According to B3LYP-D4/C-PCM with no outer waters, aqueous [CeF3(OH)(H2O)2]⁻ (roughly octahedral, doublet) has a shortest bond length from Ce to F of 2.230 Å, a longest bond length from Ce to F of 2.241 Å, a bond length from Ce to hydroxide of 2.449 Å, a shortest bond length from Ce to water of 2.845 Å and a longest bond length from Ce to water of 2.870 Å.